DFT results

Calculations on tetragonal GaMg2AgSe4 (space group No. 121) with DD-RSH-CAM yield a calculated DD-RSH-CAM band gap of 3.18 eV.

Calculations on cubic PaTlO3 (space group No. 221) with r2SCAN meta-GGA yield an energy separation to the next conduction band at the CBM of 0.42 eV, a smallest energy separation to the next band among states near the valence band maximum of 0.53 eV, a lowest hole effective mass in any crystal direction of 0.70 m0, an effective hole mass m_h* along the direction of largest mass of 0.70 m0, an abs(E_v↑ − E_v↓) of 0.00 eV and an energy separation to the next band at the valence band maximum of 0.64 eV.